First-principles data

compound	functional	remark	ΔE_rxn (species adsorbed separately) [eV]
the reaction cyclo[CCHCHCHCH]* → cyclo[CCCHCHCH]* + H* on Al/Ni-terminated NiAl(110)	optB88-vdW//rev-vdW-DF2	not checked against measurements	0.15